DFT results

| formula | symmetry | method | result |
|---|---|---|---|
| Sc2Zn3Al | P63/mmc | r2SCAN meta-GGA | Sc 3d PDOS per atom integrated over occupied states 2.1; occupied Sc 3d band centre relative to E_F -1.51 eV; Zn 3d PDOS per atom integrated over occupied states 9.9; occupied Zn 3d band centre relative to E_F -7.54 eV; Al 3p PDOS per atom integrated over occupied states 3.3; occupied Al 3p band centre relative to E_F -3.03 eV |
| orthorhombic Rh3Pt2Ga3 intermetallic | Immm | r2SCAN meta-GGA | CIE L* 79; redness (a*) 2; CIELAB b* 5; chroma in the CIE L*a*b* colour space 5 |
| orthorhombic C8H12B2N4O5 | P2_12_12 | r2SCAN+rVV10 | NN H–O separation 0.98 Å; NN C–H separation 1.08 Å; NN C–N separation 1.33 Å; NN B–O separation 1.35 Å; shortest C–C distance 1.39 Å |
| tetragonal Sc5Ge3 (scandium germanide) | I4/mcm | r2SCAN meta-GGA | DOS at the Fermi level 0.68 per eV per atom |